| formula | case | functional | remark | result |
|---|---|---|---|---|
| gas-phase dissociation SiF2(NEtMe)⁺ → SiF(NEtMe)⁺ + F | - | ωB97M-V//ωB97X-D3(BJ) | not checked against measurements | energy of dissociation at 0 K 6.01 eV |
| In,Nb-codoped polar orthorhombic ZrO₂ (Pca2₁) with 3.12% In and 3.12% Nb on the cation sites | unstressed, disorder represented by a single Zr₃₀InNbO₆₄ quasirandom cell | DFT (PBEsol) | not checked against measurements | unit-cell parameter a 5.258 Å; unit-cell edge b 5.048 Å; lattice parameter c 5.071 Å |
| a-SiOCN containing 11 at.% H (Si₄₀O₄₀N₁₈C₁₀H₁₄ cell) | one Kr atom, at one cell's bottleneck, in a ring of 9 Si, 2 C, 4 N and 3 O atoms, centred 1.82 Å from the nearest atom of the undisturbed glass, closest contact Kr to H 2.44 Å, at the transition state | r2SCAN+rVV10 | the glass is a bond-switching model | harmonic wavenumber ν̃ of the highest-frequency guest mode in a rigid glass matrix 190 cm^-1; 2nd highest guest harmonic frequency in the frozen-host approximation 120 cm^-1 |
| surface-bound Al(CH₃CH(CH₂)CH₃)Br₂ on Al₃Ta (110), Al-terminated | - | rev-vdW-DF2 | this method missed its lab check | energy of adsorption (negative = exothermic) -2.23 eV; reaction energy to form it from solid aluminum and gaseous HBr, CH₄ and H₂ -1.83 eV |